Simulation summary

Nb4AuSiC2 (space group P-6m2) by r2SCAN → permittivity at 633 nm (ε1) 1.8, permittivity at 633 nm (ε2) 21
La6AsP4 (space group Cmcm) by r2SCAN+rVV10 (remark: metallic, and in good metals electrons carry most of the heat) → bulk over shear modulus 1.98, longitudinal sound speed 4.52 km/s, transverse sound speed 2.48 km/s, mean sound speed 2.77 km/s, Debye temperature 268 K, minimum lattice thermal conductivity 0.56 W/(m K)
K2Co2PaO6 (space group P1) by HSE06 → sizes of the largest moments within atomic spheres (Co) 2.81 μB, sizes of the largest moments within atomic spheres (O) 0.26 μB
NaBa2AgH6 (space group Fm-3m) by r2SCAN → formation energy -0.39 eV/atom
Ag5Au3S4 (space group P1) by r2SCAN → hole mass (at 12° from the normal to the ac plane) 0.43 m_e, hole mass (at 17° from the normal to the bc plane) 0.76 m_e, hole mass (at 20° from c) 3.7 m_e
Ir2Al2Si (space group P-3m1) by r2SCAN → formation energy -0.80 eV/atom
Mg2Ru5AlP2 (space group P4/mbm) by r2SCAN → mean Bader charge (Mg) 1.64 e, mean Bader charge (Ru) -0.86 e, mean Bader charge (Al) 1.73 e, mean Bader charge (P) -0.35 e
Y2HfRh5B2 (space group P4/mbm) by r2SCAN → reflectance (450 nm) 41 %, reflectance (550 nm) 45 %, reflectance (633 nm) 48 %, reflectance (650 nm) 49 %